Computed values

| compound | system | functional | remark | result |
|---|---|---|---|---|
| a-InGaO (In:Ga = 1:5) | Ga atom (bonded to 4 O; 2.46 Å from the defect) at an O vacancy holding two H (charge +2; as one H on metal and a hydroxyl; the missing O was bonded to 1 In and 2 Ga; nearest metals Ga at 1.8 Å, Ga at 1.9 Å, In at 2.5 Å, Ga at 3.2 Å and Ga at 3.6 Å) | LAK on r²SCAN geometries | such values missed their lab check; a learned potential made the glass; the sign means little, as η is near 1 | gallium-71 quadrupolar coupling C_Q -15.9 MHz |
| a-GaZnO (Ga:Zn = 2:1) | Ga atom (with a share of the trapped electrons; neighbours O at 1.86, 1.87 and 2.05 Å; nearest metal Zn at 2.40 Å; 2.12 Å from the defect) at an O vacancy with one H 2.5 Å away (charge -1; as H on metal; the missing O was bonded to 2 Ga and 2 Zn; the metals nearest to the vacant site are Zn at 1.6 Å, Ga at 2.1 Å, Ga at 2.2 Å, Zn at 2.4 Å and Ga at 3.6 Å) | DFT-r2SCAN | such values missed their lab check; a learned potential made the glass; metals trap two of the electrons | gallium-71 quadrupolar coupling C_Q 33.7 MHz; EFG tensor asymmetry 0.50 |
| a-GaZnO (Ga:Zn = 5:1) | Ga atom (bonded to 5 O at 1.83 to 2.10 Å), pristine, quenched model 8 | r²SCAN with semicore states | such values missed their lab check; a learned potential made the glass; the sign means little, as η is near 1 | gallium-71 quadrupolar coupling C_Q 25.6 MHz |
| a-GaZnO (Ga:Zn = 1:1) | Ga atom (bonded to 4 O; 4.00 Å from the defect) at an O vacancy with one H 2.4 Å away (charge -1; as H on metal; the missing O was bonded to 1 Ga and 2 Zn; the metals nearest to the vacant site are Ga at 1.4 Å, Zn at 1.6 Å, Zn at 1.7 Å, Ga at 3.3 Å and Ga at 3.4 Å) | LAK on r²SCAN geometries | such values missed their lab check; a learned potential made the glass; metals trap two of the electrons | gallium-71 quadrupolar coupling C_Q -13.0 MHz |
| a-Ga₂O₃ | Ga atom (bonded to 6 O at 1.89 to 2.25 Å), pristine, quenched model 7 | LAK on r²SCAN geometries | such values missed their lab check; a learned potential made the glass | gallium-71 quadrupolar coupling C_Q -17.5 MHz |
| amorphous In-Ga oxide (In:Ga = 1:2) | Ga atom (bonded to 5 O; 3.41 Å from the defect) at an O vacancy with two H 3.5 and 4.1 Å away (charge 0; as two H on metals; the missing O was bonded to 1 In and 2 Ga; the metals nearest to the vacant site are Ga at 2.0 Å, In at 2.0 Å, Ga at 2.3 Å, In at 3.0 Å and In at 3.5 Å) | DFT-r2SCAN | such values missed their lab check; a learned potential made the glass | gallium-71 quadrupolar coupling C_Q -15.0 MHz; EFG tensor asymmetry 0.49 |